Sn₃Rb₂O₇ (space group Pnma, #62) | DFT (r2SCAN) | shear modulus 46 GPa | elastic modulus 118 GPa
Ga₄HgSb₄Te (space group R3m, #160) | G0W0 from r2SCAN | calculated electronic energy gap Eg in the G0W0 approximation 0.44 eV
InSnO2 (space group R-3m), (01-15) surface | DFT (r2SCAN) | surface energy γ 0.5 J/m²
Zn₂SrAs₂ (space group P-3m1, #164) | HSE06 with spin-orbit coupling where it matters, at 300 K | m*_DOS,h (HSE06) 0.29 m₀